TiCo (Cmcm, orthorhombic) by DFT-LDA -> DOS within ~0.2 eV of EF 0.586 states/eV per atom
Sc3MoN4 (P2/c) by HSE06 hybrid DFT -> DOS within ~0.4 eV of EF 0.116 states/eV per atom
In2Sn (0 0 1) (C2/m, monoclinic), 13.0 Å film by DFT (PBEsol) -> mean nearest-neighbor separation 3.127 Å, vertical distance between the film's topmost and bottommost nuclei 11.11 Å, shortest interatomic distance 3.032 Å
IrRhNi2 (I-4m2, tetragonal), substitutional palladium impurity at the rhodium site (Pd_Rh), 1 in 9 by HSE12 -> DOS within ~0.4 eV of EF 0.622 states/eV per atom
Ga4NP2As (Cm, monoclinic) by DFT-LDA -> calculated electronic gap between occupied and empty levels 0.000 eV
GaBP2 (P3m1, trigonal) by r2SCAN meta-GGA -> cell length a 3.509 Å, c-axis lattice parameter 11.84 Å
Pt2NiSi4 (R-3m, rhombohedral), neutral vacant silicon site (Va_Si) (9-fold site), 28-atom cell, from the pure elements by HSE06 hybrid DFT (remark: doubtful: it includes the strain energy of another functional's geometry) -> E_form 1.92 eV
Ti2AlN (P63/mmc), Rh substituting for Al, 25% Rh by HSE06 hybrid DFT -> DOS within ~0.4 eV of EF 0.385 states/eV per atom